Simulation summary

DFT (r2SCAN) run on KUTaO6 (F-43m) finished: density = 6.84 g/cm³, energy above competing phases = 55 meV/atom, cohesive energy = 6.51 eV/atom
DFT (r2SCAN) run on Li5Mn3N6 (P31m) finished: density = 3.95 g/cm³, cohesive energy = 3.86 eV/atom, states at Fermi level = 0.228 per eV per atom
r2SCAN+U run on Mg2MoO5 (I4_1/amd), non-spin-polarized finished: density = 3.53 g/cm³
r2SCAN+rVV10 run on Mn3NiN antiperovskite finished: density = 6.84 g/cm³, cohesive energy = 4.41 eV/atom, states at Fermi level = 0.57 per eV per atom